Ni2CrSbO6 in R3
functional: r²SCAN+U
calculated energy gap: 2.65 eV